Calculated properties

orthorhombic Ta3Ge4Si2 (C222) was studied in SCAN (remark: doubtful: it includes the strain energy of another functional's geometry), where its enthalpy of formation equals -0.3 eV/atom.